Calculations on the abstraction reaction B(CH3)3 + CF3 → B(CH2)(CH3)2 + CHF3 in the gas phase with transition-state theory with Eckart tunneling on r²SCAN-D4//ωB97X-D3(BJ) yield a log10 of the high-pressure-limit rate constant (cm³ molecule⁻¹ s⁻¹) at 100 °C of -15.3, a log10 of the high-pressure-limit rate constant (cm³ molecule⁻¹ s⁻¹) at 200 °C of -15.0, a log10 of the high-pressure-limit rate constant (cm³ molecule⁻¹ s⁻¹) at 300 °C of -14.8 and a log10 of the high-pressure-limit rate constant (cm³ molecule⁻¹ s⁻¹) at 400 °C of -14.6.

Calculations on the F_O defect in a-In-Ga-Zn-O with a cation ratio of In:Ga:Zn = 5:1:6 (O site, original bond lengths 1.84 Å (Ga), 2.06 Å (In), 2.16 Å (In), Fermi energy at the CBM, relative to ½F2 and ½O2) with DD-PBE0 (remark: a learned potential made the glass; not checked against measurements; one site in one model; includes a lasting rearrangement of the glass) yield an E_f (q = +1) of -0.80 eV.

Calculations on the elementary step Al(CH3)3* ⟶ Al(CH3)2* + CH3* on Al3Ti(110) (Al termination) precovered with 3.6 N(CH3)2/nm² (supercell area of 1.4 nm²) with r²SCAN+rVV10//rev-vdW-DF2 (remark: the same calculation in rev-vdW-DF2 missed its lab check on clean surfaces' barriers; an adsorbed state may be short-lived; it may split as it lands; the layer rearranges into a higher form than its reference, and a lower one may exist; the barrier may be far too high, as the top wasn't joined to the reactant; no saddle, as the path falls straight to the products; further bonds break past the saddle) yield an energy barrier of the proposed pathway from the adsorbed reactant of 0.95 eV.

With ωB97X-D3(BJ), we obtain for the transition state of the gas-phase ligand exchange Ni(CH2CHCH2)Cp + SiH(CH3)3 → NiHCp + Si(CH2CHCH2)(CH3)3 (singlet path) an interatomic distance R(Si-C) of the incipient bond of 2.08 Å and a Mayer bond order of the developing silicon–carbon bond of 0.61.